We ran HSE06+D3(BJ) on monoclinic V₂ReS₆ (No. 8) (+1.5% uniaxial strain along [010]) and found that its electronic density of states near the Fermi level (within about 0.2 eV) is 0.320 states/eV per atom.
When tetragonal Ta₃Ni₄ (No. 139) (-1% uniaxial strain along [100]) is calculated with TM, the electronic density of states near the Fermi level (within about 0.2 eV) is 0.504 states/eV per atom.
We ran PBEsol+SOC on tetragonal Pt₅NiAu₄ (No. 123) and found that its electronic density of states near the Fermi level (within about 0.2 eV) is 0.846 states/eV per atom, its maximum spin magnetic moment on a single atom is 0.683 μB and its maximum on-site orbital magnetic moment (absolute value) is 0.052 μB.
We ran LDA on tetragonal CuNi₅Mn₂ (No. 139) and found that its electronic density of states near the Fermi level (within about 0.2 eV) is 1.094 states/eV per atom, its spin polarization near the Fermi level is 31.30 % and its maximum spin magnetic moment on a single atom is 3.049 μB.
When trigonal TiPt₂S₂Se₄ (No. 164) is calculated with MS0, the electronic density of states near the Fermi level (within about 0.2 eV) is 0.231 states/eV per atom.
We ran r2SCAN on tetragonal Sc₄TiCd₅ (No. 123) (-0.5% biaxial strain in the (110) plane) and found that its electronic density of states near the Fermi level (within about 0.2 eV) is 0.776 states/eV per atom, its spin polarization near the Fermi level is 3.82 % and its maximum spin magnetic moment on a single atom is 1.133 μB.
We ran WC on hexagonal Ti₂ZrRuN₄ (No. 187) (at 6 GPa) and found that its electronic density of states near the Fermi level (within about 0.2 eV) is 0.658 states/eV per atom.
We ran r2SCAN on monoclinic Pr₂Ru₂Al₂C (No. 12) and found that its electronic density of states near the Fermi level (within about 0.2 eV) is 0.766 states/eV per atom, its spin polarization near the Fermi level is 28.90 % and its maximum spin magnetic moment on a single atom is 1.935 μB.
We ran LAK on tetragonal ZnCu₂Al₃ (No. 123) and found that its electronic density of states near the Fermi level (within about 0.2 eV) is 0.257 states/eV per atom.
When V2W7 (P-3m1) is calculated with HSE06, the electronic density of states near the Fermi level (within about 0.2 eV) is 0.298 states/eV per atom.
When tetragonal Sc₄IrCu₃ (No. 123) is calculated with vdW-DF-cx, the electronic density of states near the Fermi level (within about 0.2 eV) is 0.719 states/eV per atom.
We ran PBEsol+SOC on tetragonal Sr₂CoPd₃Al₄ (No. 115) (on the lattice of Sr2CoPd3Ga4) and found that its electronic density of states near the Fermi level (within about 0.2 eV) is 0.609 states/eV per atom, its maximum spin magnetic moment on a single atom is 0.287 μB and its maximum on-site orbital magnetic moment (absolute value) is 0.012 μB.
We ran MGGAC on tetragonal Hf₃Pt₄ (No. 139) (on the lattice of Ta3Pt4) and found that its electronic density of states near the Fermi level (within about 0.2 eV) is 0.698 states/eV per atom.
When Y3Co2Sn3 (C2/m) (-2.25% biaxial strain in the (001) plane) is calculated with OFR2, the electronic density of states near the Fermi level (within about 0.2 eV) is 0.655 states/eV per atom.
When tetragonal Ta₂Ru₄CoNi (No. 123) (-3% uniaxial strain along [001]) is calculated with r²SCAN+rVV10, the electronic density of states near the Fermi level (within about 0.2 eV) is 0.983 states/eV per atom.
We ran HSE06 on tetragonal Ba₂RuPbS₆ (No. 123) and found that its electronic density of states near the Fermi level (within about 0.2 eV) is 0.177 states/eV per atom, its spin polarization near the Fermi level is -50.19 % and its maximum spin magnetic moment on a single atom is 2.176 μB.